Computed values

4H-silicon carbide (P6$_{3}$mc), Sc$_{\mathrm{C}}$ defect, 4H polytype, hexagonal (h) C site, charge +3, 2 unpaired electrons, Sc relaxed off the site, like an interstitial beside a vacancy / PBEsol (remark: from a small supercell, whose images affect the defect strongly) / length of each of the 2 shortest Sc–C contacts, counting neighbors of Sc and of its unrelaxed position 2.17 angstrom / Sc–C stretching force constant for the 2 nearest C atoms among the neighbors of Sc and of its initial site 7.7 eV/Å² / distance r(Sc–Si) to the nearest Si (counting atoms neighbouring Sc or its initial position) 2.32 angstrom / Sc–Si stretching force constant for the nearest Si among the neighbors of Sc and of its initial site 12.9 eV/Å² / interatomic distance between Sc and the 3rd through 4th nearest of the carbon atoms neighboring it or its unrelaxed position 2.42 angstrom / Sc–C bond-stretching force constant (3rd to 4th closest C atoms among the neighbours of Sc and of its original site) 2.3 eV/Å²